[PBE0] tetragonal Rb2HgSnTe4 (rubidium mercury tin telluride) (I-42m, no. 121), Rb-site Cs (Cs_Rb), 1 in 8: calculated largest eigenvalue gap in the neighborhood of the Fermi level = 2.136 eV, calculated gap between the highest occupied and lowest unoccupied levels = 2.136 eV
[HISS] orthorhombic BiGa2O8Sb (Cmmm, no. 65), neutral Ga-on-Bi antisite defect (Ga_Bi), 48-atom cell (remark: doubtful): calculated largest eigenvalue gap in the neighborhood of the Fermi level = 2.778 eV
[MS2] monoclinic HfN2O3Zr2 (Cm, no. 8): calculated largest eigenvalue gap in the neighborhood of the Fermi level = 3.141 eV, calculated gap between the highest occupied and lowest unoccupied levels = 3.141 eV
[PBEsol] zinc blende beryllium polonide, neutral H in an interstitial position (H_i), 32-atom cell: calculated largest eigenvalue gap in the neighborhood of the Fermi level = 0.654 eV, calculated gap between the highest occupied and lowest unoccupied levels = 0.654 eV
[LDA] monoclinic Ga8S2Se3Te3 (Cm, no. 8): calculated largest eigenvalue gap in the neighborhood of the Fermi level = 0.248 eV, calculated gap between the highest occupied and lowest unoccupied levels = 0.248 eV
[HSE06] rhombohedral Be3Zn4Te7 (beryllium zinc telluride) (R3m, no. 160), neutral missing Te atom (v_Te) (site 5 of 7), 42-atom cell: calculated largest eigenvalue gap in the neighborhood of the Fermi level = 1.517 eV, calculated gap between the highest occupied and lowest unoccupied levels = 1.517 eV
[B1WC] CaTl2Br4 (P-1), neutral Br vacancy (2-fold site), 35-atom cell: calculated largest eigenvalue gap in the neighborhood of the Fermi level = 2.754 eV, calculated gap between the highest occupied and lowest unoccupied levels = 1.109 eV, total magnetization of the cell = 1 μB, max. atomic spin moment ms = 0.096 μB
[HSE06] Fr2KNiF6 (I4/mmm) (remark: doubtful): calculated largest eigenvalue gap in the neighborhood of the Fermi level = 2.934 eV